Simulation summary

When the gas-phase reaction SnF4(PH3) → SnF4 + PH3 is calculated with a collision-limit estimate on PBE0-D3(BJ) (remark: not checked against measurements), the log10 of an upper bound on the high-pressure rate constant in s⁻¹ (200 °C) is 10.3, the log10 of an upper bound on the high-pressure rate constant in s⁻¹ (300 °C) is 11.4 and the log10 of an upper bound on the high-pressure rate constant in s⁻¹ (400 °C) is 12.2.
When the gas-phase reaction SnCl2(AsH3) → SnCl2 + AsH3 is calculated with a collision-limit estimate on ωB97M-V//PBE0-D3(BJ) (remark: not checked against measurements), the log10 of an upper bound on the high-pressure rate constant in s⁻¹ (200 °C) is 13.0.
We ran a collision-limit estimate on ωB97M-V//PBE0-D3(BJ) on the gas-phase reaction Ba(OAc)2 → Ba(OAc) + OAc (remark: not checked against measurements) and found that its log10 of an upper bound on the high-pressure rate constant in s⁻¹ (200 °C) is -40.7, its log10 of an upper bound on the high-pressure rate constant in s⁻¹ (300 °C) is -30.3 and its log10 of an upper bound on the high-pressure rate constant in s⁻¹ (400 °C) is -23.1.
When the gas-phase reaction SiH3Cl → SiH3 + Cl is calculated with a collision-limit estimate on ωB97M-V//PBE0-D3(BJ) (remark: not checked against measurements), the log10 of an upper bound on the high-pressure rate constant in s⁻¹ (200 °C) is -34.0, the log10 of an upper bound on the high-pressure rate constant in s⁻¹ (300 °C) is -25.1 and the log10 of an upper bound on the high-pressure rate constant in s⁻¹ (400 °C) is -18.9.
We ran a collision-limit estimate on PBE0-D3(BJ) on the gas-phase reaction HfCl(NH2)3 → Hf(NH2)3 + Cl (remark: not checked against measurements) and found that its log10 of an upper bound on the high-pressure rate constant in s⁻¹ (200 °C) is -40.8, its log10 of an upper bound on the high-pressure rate constant in s⁻¹ (300 °C) is -30.8 and its log10 of an upper bound on the high-pressure rate constant in s⁻¹ (400 °C) is -23.8.
When the gas-phase reaction SnMe3(OAc) → SnMe3 + OAc is calculated with a collision-limit estimate on r2SCAN-D4//PBE0-D3(BJ) (remark: not checked against measurements), the log10 of an upper bound on the high-pressure rate constant in s⁻¹ (200 °C) is -21.0, the log10 of an upper bound on the high-pressure rate constant in s⁻¹ (300 °C) is -14.0 and the log10 of an upper bound on the high-pressure rate constant in s⁻¹ (400 °C) is -9.0.
We ran a collision-limit estimate on ωB97M(2)//PBE0-D3(BJ) on the gas-phase reaction ZnCl(OH) → Zn(OH) + Cl (remark: not checked against measurements) and found that its log10 of an upper bound on the high-pressure rate constant in s⁻¹ (200 °C) is -31.4, its log10 of an upper bound on the high-pressure rate constant in s⁻¹ (300 °C) is -23.1 and its log10 of an upper bound on the high-pressure rate constant in s⁻¹ (400 °C) is -17.2.
We ran a collision-limit estimate on PBE0-D3(BJ) on the gas-phase reaction InH2Cl → InH2 + Cl (remark: not checked against measurements) and found that its log10 of an upper bound on the high-pressure rate constant in s⁻¹ (200 °C) is -28.6, its log10 of an upper bound on the high-pressure rate constant in s⁻¹ (300 °C) is -20.8 and its log10 of an upper bound on the high-pressure rate constant in s⁻¹ (400 °C) is -15.3.
We ran a collision-limit estimate on CCSD(T)//PBE0-D3(BJ) on the gas-phase reaction MoF5(NEtMe) → MoF5 + NEtMe (remark: not checked against measurements) and found that its log10 of an upper bound on the high-pressure rate constant in s⁻¹ (200 °C) is -4.6, its log10 of an upper bound on the high-pressure rate constant in s⁻¹ (300 °C) is -0.3 and its log10 of an upper bound on the high-pressure rate constant in s⁻¹ (400 °C) is 2.7.
We ran a collision-limit estimate on ωB97M-V//PBE0-D3(BJ) on the gas-phase reaction AlCl2(O2CH) → AlCl2 + O2CH (remark: not checked against measurements) and found that its log10 of an upper bound on the high-pressure rate constant in s⁻¹ (200 °C) is -44.0, its log10 of an upper bound on the high-pressure rate constant in s⁻¹ (300 °C) is -32.9 and its log10 of an upper bound on the high-pressure rate constant in s⁻¹ (400 °C) is -25.1.
When the gas-phase reaction Zr(OH)(OMe)3 → Zr(OH)(OMe)2 + OMe is calculated with a collision-limit estimate on CCSD(T)//PBE0-D3(BJ) (remark: not checked against measurements), the log10 of an upper bound on the high-pressure rate constant in s⁻¹ (200 °C) is -33.2, the log10 of an upper bound on the high-pressure rate constant in s⁻¹ (300 °C) is -24.0 and the log10 of an upper bound on the high-pressure rate constant in s⁻¹ (400 °C) is -17.5.
We ran a collision-limit estimate on ωB97M-V//PBE0-D3(BJ) on the gas-phase reaction MoF3Cl2 → MoF2Cl2 + F (remark: not checked against measurements) and found that its log10 of an upper bound on the high-pressure rate constant in s⁻¹ (200 °C) is -21.2, its log10 of an upper bound on the high-pressure rate constant in s⁻¹ (300 °C) is -14.5 and its log10 of an upper bound on the high-pressure rate constant in s⁻¹ (400 °C) is -9.8.
When the gas-phase reaction Pb(NMe2)3 → Pb(NMe2)2 + NMe2 is calculated with a collision-limit estimate on ωB97M-V//PBE0-D3(BJ) (remark: not checked against measurements; at the collision or kT/h limit), the log10 of an upper bound on the high-pressure rate constant in s⁻¹ (200 °C) is 13.0 and the log10 of an upper bound on the high-pressure rate constant in s⁻¹ (300 °C) is 13.1.
We ran a collision-limit estimate on CCSD(T)//PBE0-D3(BJ) on the gas-phase reaction MoCl5(OtBu) → MoCl5 + OtBu (remark: not checked against measurements) and found that its log10 of an upper bound on the high-pressure rate constant in s⁻¹ (200 °C) is -4.0, its log10 of an upper bound on the high-pressure rate constant in s⁻¹ (300 °C) is 0.2 and its log10 of an upper bound on the high-pressure rate constant in s⁻¹ (400 °C) is 3.1.
We ran a collision-limit estimate on ωB97M(2)//PBE0-D3(BJ) on the gas-phase reaction SnH2Et2 → SnHEt2 + H (remark: not checked against measurements) and found that its log10 of an upper bound on the high-pressure rate constant in s⁻¹ (200 °C) is -18.3, its log10 of an upper bound on the high-pressure rate constant in s⁻¹ (300 °C) is -12.1 and its log10 of an upper bound on the high-pressure rate constant in s⁻¹ (400 °C) is -7.8.
We ran a collision-limit estimate on ωB97M-V//PBE0-D3(BJ) on the gas-phase reaction Si(NH2)(OMe)3 → Si(OMe)3 + NH2 (remark: not checked against measurements) and found that its log10 of an upper bound on the high-pressure rate constant in s⁻¹ (200 °C) is -35.7, its log10 of an upper bound on the high-pressure rate constant in s⁻¹ (300 °C) is -26.3 and its log10 of an upper bound on the high-pressure rate constant in s⁻¹ (400 °C) is -19.8.
We ran a collision-limit estimate on CCSD(T)//PBE0-D3(BJ) on the gas-phase reaction IrCp(C2H4)2 → IrCp(C2H4) + C2H4 (remark: not checked against measurements) and found that its log10 of an upper bound on the high-pressure rate constant in s⁻¹ (200 °C) is -3.7, its log10 of an upper bound on the high-pressure rate constant in s⁻¹ (300 °C) is 0.2 and its log10 of an upper bound on the high-pressure rate constant in s⁻¹ (400 °C) is 2.9.
We ran a collision-limit estimate on ωB97M(2)//PBE0-D3(BJ) on the gas-phase reaction MoO2Cl2 → MoOCl2 + O (remark: not checked against measurements) and found that its log10 of an upper bound on the high-pressure rate constant in s⁻¹ (200 °C) is -49.0, its log10 of an upper bound on the high-pressure rate constant in s⁻¹ (300 °C) is -37.3 and its log10 of an upper bound on the high-pressure rate constant in s⁻¹ (400 °C) is -29.0.
We ran a collision-limit estimate on PBE0-D3(BJ) on the gas-phase reaction Si(NMe2)3(OSiH3) → Si(NMe2)3 + OSiH3 (remark: not checked against measurements) and found that its log10 of an upper bound on the high-pressure rate constant in s⁻¹ (200 °C) is -41.8, its log10 of an upper bound on the high-pressure rate constant in s⁻¹ (300 °C) is -31.1 and its log10 of an upper bound on the high-pressure rate constant in s⁻¹ (400 °C) is -23.5.
When the gas-phase reaction GeCp2 → GeCp + Cp is calculated with a collision-limit estimate on ωB97M(2)//PBE0-D3(BJ) (remark: not checked against measurements), the log10 of an upper bound on the high-pressure rate constant in s⁻¹ (200 °C) is -11.9, the log10 of an upper bound on the high-pressure rate constant in s⁻¹ (300 °C) is -6.4 and the log10 of an upper bound on the high-pressure rate constant in s⁻¹ (400 °C) is -2.5.
When the gas-phase reaction GaMe2(OCH2CF3) → GaMe2 + OCH2CF3 is calculated with a collision-limit estimate on ωB97M(2)//PBE0-D3(BJ) (remark: not checked against measurements), the log10 of an upper bound on the high-pressure rate constant in s⁻¹ (200 °C) is -27.6, the log10 of an upper bound on the high-pressure rate constant in s⁻¹ (300 °C) is -19.3 and the log10 of an upper bound on the high-pressure rate constant in s⁻¹ (400 °C) is -13.5.
When the gas-phase reaction Ta(NEt)(OMe)3 → Ta(NEt)(OMe)2 + OMe is calculated with a collision-limit estimate on ωB97M(2)//PBE0-D3(BJ) (remark: not checked against measurements), the log10 of an upper bound on the high-pressure rate constant in s⁻¹ (200 °C) is -32.5, the log10 of an upper bound on the high-pressure rate constant in s⁻¹ (300 °C) is -23.4 and the log10 of an upper bound on the high-pressure rate constant in s⁻¹ (400 °C) is -17.0.
We ran a collision-limit estimate on CCSD(T)//PBE0-D3(BJ) on the gas-phase reaction GeCl2(NMe3) → GeCl2 + NMe3 (remark: not checked against measurements) and found that its log10 of an upper bound on the high-pressure rate constant in s⁻¹ (200 °C) is 5.7, its log10 of an upper bound on the high-pressure rate constant in s⁻¹ (300 °C) is 7.9 and its log10 of an upper bound on the high-pressure rate constant in s⁻¹ (400 °C) is 9.4.
When the gas-phase reaction GaH2Cl → GaHCl + H is calculated with a collision-limit estimate on ωB97M-V//PBE0-D3(BJ) (remark: not checked against measurements), the log10 of an upper bound on the high-pressure rate constant in s⁻¹ (200 °C) is -19.2, the log10 of an upper bound on the high-pressure rate constant in s⁻¹ (300 °C) is -12.9 and the log10 of an upper bound on the high-pressure rate constant in s⁻¹ (400 °C) is -8.4.
We ran a collision-limit estimate on ωB97M-V//PBE0-D3(BJ) on the gas-phase reaction BiH2I → BiH2 + I (remark: not checked against measurements) and found that its log10 of an upper bound on the high-pressure rate constant in s⁻¹ (200 °C) is -4.4, its log10 of an upper bound on the high-pressure rate constant in s⁻¹ (300 °C) is -0.9 and its log10 of an upper bound on the high-pressure rate constant in s⁻¹ (400 °C) is 1.5.
We ran a collision-limit estimate on ωB97M(2)//PBE0-D3(BJ) on the gas-phase reaction GaMe2(OH) → GaMe(OH) + Me (remark: not checked against measurements) and found that its log10 of an upper bound on the high-pressure rate constant in s⁻¹ (200 °C) is -16.7, its log10 of an upper bound on the high-pressure rate constant in s⁻¹ (300 °C) is -10.6 and its log10 of an upper bound on the high-pressure rate constant in s⁻¹ (400 °C) is -6.3.
When the gas-phase reaction YCp2Br → YCp2 + Br is calculated with a collision-limit estimate on ωB97M(2)//PBE0-D3(BJ) (remark: not checked against measurements), the log10 of an upper bound on the high-pressure rate constant in s⁻¹ (200 °C) is -34.3, the log10 of an upper bound on the high-pressure rate constant in s⁻¹ (300 °C) is -25.2 and the log10 of an upper bound on the high-pressure rate constant in s⁻¹ (400 °C) is -18.8.
We ran a collision-limit estimate on ωB97M(2)//PBE0-D3(BJ) on the gas-phase reaction LaCp3(NH2Me) → LaCp3 + MeNH2 (remark: not checked against measurements) and found that its log10 of an upper bound on the high-pressure rate constant in s⁻¹ (200 °C) is 8.2, its log10 of an upper bound on the high-pressure rate constant in s⁻¹ (300 °C) is 9.9 and its log10 of an upper bound on the high-pressure rate constant in s⁻¹ (400 °C) is 11.0.
We ran a collision-limit estimate on r2SCAN-D4//PBE0-D3(BJ) on the gas-phase reaction ZrCl3(SH) → ZrCl3 + SH (remark: not checked against measurements) and found that its log10 of an upper bound on the high-pressure rate constant in s⁻¹ (200 °C) is -22.9, its log10 of an upper bound on the high-pressure rate constant in s⁻¹ (300 °C) is -15.9 and its log10 of an upper bound on the high-pressure rate constant in s⁻¹ (400 °C) is -11.1.
We ran a collision-limit estimate on PBE0-D3(BJ) on the gas-phase reaction RhCl3 → RhCl2 + Cl (remark: not checked against measurements; a ground state's spin is unsure) and found that its log10 of an upper bound on the high-pressure rate constant in s⁻¹ (200 °C) is -5.8, its log10 of an upper bound on the high-pressure rate constant in s⁻¹ (300 °C) is -2.0 and its log10 of an upper bound on the high-pressure rate constant in s⁻¹ (400 °C) is 0.7.
When the gas-phase reaction Ta(GeH3)Cl4 → TaCl4 + GeH3 is calculated with a collision-limit estimate on ωB97M-V//PBE0-D3(BJ) (remark: not checked against measurements), the log10 of an upper bound on the high-pressure rate constant in s⁻¹ (200 °C) is 0.0, the log10 of an upper bound on the high-pressure rate constant in s⁻¹ (300 °C) is 3.0 and the log10 of an upper bound on the high-pressure rate constant in s⁻¹ (400 °C) is 5.1.
When the gas-phase reaction Sr(Me-amd)2 → Sr(Me-amd) + Me-amd (Me-amd: N,N'-dimethylacetamidinato) is calculated with a collision-limit estimate on r2SCAN-D4//PBE0-D3(BJ) (remark: not checked against measurements), the log10 of an upper bound on the high-pressure rate constant in s⁻¹ (200 °C) is -21.1, the log10 of an upper bound on the high-pressure rate constant in s⁻¹ (300 °C) is -13.9 and the log10 of an upper bound on the high-pressure rate constant in s⁻¹ (400 °C) is -8.9.